Computed values

We ran HSE06 hybrid DFT on a substitutional Ga atom in face-centered tetragonal In (1 in 32) and found that its electronic density of states near the Fermi level (within about 0.4 eV) is 0.376 states/eV per atom. We ran r2SCAN meta-GGA on Cl on the S site in Sc₄SbS₂ in P2₁/m (1 in 8) and found that its electronic density of states near the Fermi level (within about 0.4 eV) is 0.556 states/eV per atom. We ran optB86b-vdW on PdRhScMg in F-43m and found that its electronic density of states near the Fermi level (within about 0.2 eV) is 0.510 states/eV per atom and its mean carrier speed at the Fermi energy is 4.125 10⁵ m/s. We ran DFT (PBEsol) on Co on the Ti site in pseudobrookite Ti₂MgO₅ (1 in 12) and found that its net μ_spin per cell is 1 μ_B and its maximum local spin moment is 0.726 μ_B. When a neutral Pt-on-Se antisite (site 1 of 4) in TaPt3Se8 in P-3m1 (36-atom cell) is calculated with HSE06+D3(BJ), the electronic density of states near the Fermi level (within about 0.4 eV) is 0.168 states/eV per atom. We ran r2SCAN meta-GGA on WPt9In2 in P4/mmm and found that its electronic density of states near the Fermi level (within about 0.4 eV) is 0.486 states/eV per atom. We ran DFT (PBEsol) on the (010) surface of Ag5F6 in C2/m (9.7 Å film) and found that its average nearest-neighbour interatomic distance is 2.182 Å, its geometric slab thickness excluding atomic radii is 8.162 Å and its minimum atomic pair distance r_min is 2.060 Å. When the (010) surface of Cu2CdGeS3Te in Cm (15.8 Å film) is calculated with WC, the EA is 4.60 eV. We ran r2SCAN meta-GGA on the (001) surface of TaTi2O6 in P42/mnm (8.9 Å film) and found that its specific surface energy is 1.25 J/m². When Ga₅InTeSe₃S₂ in Cm is calculated with PBEsol+D3(BJ), the computed energy gap is 0.95 eV. When a neutral As vacancy (site 2 of 2) in Al₄GaP₂As₃ in I-4m2 (50-atom cell) is calculated with r2SCAN meta-GGA, the computed max. energy gap near E_F is 0.587 eV and the computed energy of the lowest unoccupied state relative to the highest occupied state is 0.537 eV. We ran r2SCAN meta-GGA on a neutral Ag antisite on the Pt site in Ag₃Pd₂Pt in P-3m1 (36-atom cell) and found that its average nearest-neighbor outward relaxation at the defect site is 0.015 Å and its maximum atomic displacement in the host lattice is 0.029 Å. We ran DFT (PBEsol) on the (100) face of InPd₇ in I4/mmm (5.9 Å film) and found that its specific surface energy is 1.81 J/m². We ran SOGGA on W₄TaN₅ in Cm and found that its electronic density of states near the Fermi level (within about 0.4 eV) is 0.441 states/eV per atom. We ran r2SCAN+rVV10 on SiS in C2/m and found that its a-axis length is 4.596 Å, its cell length b is 11.75 Å, its lattice parameter c is 3.948 Å, its density ρ is 2.098 g/cm3, its average nearest-neighbour interatomic distance is 2.160 Å and its mean S–neighbor distance (2 nearest neighbors) is 2.160 Å. In the lab, SiS (phase not stated) shows a density of 1.85 g/cm³. When Ge on the Sb site in ScYSb₂ in R-3m (1 in 14) is calculated with DFT (PBEsol), the substitutional energy is 0.86 eV. We ran r2SCAN meta-GGA on Y₄AsSe₃ in I4/mmm and found that its a-axis length is 5.767 Å and its lattice parameter c is 11.59 Å. When Pt substituting for Ni (site 3 of 3) in PdNi5 in P-3m1 (5% Pt) is calculated with HISS (remark: doubtful: the cell isn't fully relaxed), the electronic density of states near the Fermi level (within about 0.4 eV) is 0.253 states/eV per atom, the spin polarization around the Fermi energy is -11.13 %, the net μ_spin per cell is 20.8 μ_B and the maximum local spin moment is 1.609 μ_B. We ran r2SCAN+SOC on Ni₃CoFe₂ in P-3m1 and found that its electronic density of states near the Fermi level (within about 0.2 eV) is 0.894 states/eV per atom, its maximum local spin moment is 2.780 μ_B and its largest single-atom μ_orb (magnitude) is 0.075 μ_B. We ran B3PW91 on N substituting for O (site 2 of 4) in Ba2Sc2O5 in C2/c (1 in 20) and found that its computed max. energy gap near E_F is 2.593 eV, its computed energy of the lowest unoccupied state relative to the highest occupied state is 2.593 eV, its net μ_spin per cell is 1 μ_B and its maximum local spin moment is 0.549 μ_B. When a neutral H interstitial in K2RuBr6 in C2/m (36-atom cell) is calculated with r2SCAN+rVV10, the net μ_spin per cell is 7 μ_B and the maximum local spin moment is 1.487 μ_B. When Ta3MnRu2 in P4/mmm is calculated with MACE-MPA-0 (machine-learned potential) (remark: without LO-TO splitting), the top zone-centre optical mode is 198 cm⁻¹. We ran r2SCAN+D3(BJ) on Zr₃Hf₂SSe₉ in Cm and found that its density ρ is 6.060 g/cm3, its average nearest-neighbour interatomic distance is 2.645 Å, its a-axis length is 32.52 Å, its cell length b is 3.758 Å, its lattice parameter c is 6.159 Å and its conventional unit-cell parameter β is 90.04 degrees. When the (10-10) face of Sn₂In₃RhLa₃ in P-62m (13.3 Å film) is calculated with r2SCAN meta-GGA, the electronic density of states near the Fermi level (within about 0.2 eV) is 0.506 states/eV per atom.